Task: estimate the r2SCAN+rVV10 result for a surface Al atom (bonded to 6 Ru and 3 Al, and to Cl of the adsorbate; level with the adsorbate-free surface's top heavy atom) beside reacted HCl (split into Cl (on Al and Ru) and H (on Ru)) on clean RuAl(110) (coverage 1.00 per nm²) (remark: other products may be lower).
Answer: minimum bond distance r_min(Al–Ru) 2.54 Å, maximum Al–Ru bond length 2.68 Å, shortest Al–Al bond length 2.90 Å, largest bond length d(Al–Al) 2.97 Å and substrate–adsorbate bond distance d(Al–Cl) 2.42 Å